Computed values

Compound & Symmetry & Case & Functional & Result \\
\hline
anti-NiAs-type NbN & - & +1% (11$\bar{2}$0) biaxial strain & LDA & D(E) averaged from about 0.2 eV below to about 0.2 eV above E$_{F}$ 0.201 states/eV per atom; average Fermi velocity 4.712 10⁵ m/s; strain energy per atom 4.231 meV atom⁻¹; ⟨σ$_{∥}$⟩ (tension positive) 7.082 GPa \\
ZnAl2SeTe3 & P1 & -2.25% uniaxial strain along [001] & RS-DDH & theoretical E$_{g}$^dir 2.543 eV \\
AuNiTi$_{2}$ & P4mm & -2.4% (100) biaxial strain & HSE06 & mean atomic volume 14.7 Å^3/atom \\
chalcopyrite BeGeN$_{2}$ & - & - & SevenNet-0 (machine-learned potential) & mean atomic volume 9.4 Å^3/atom \\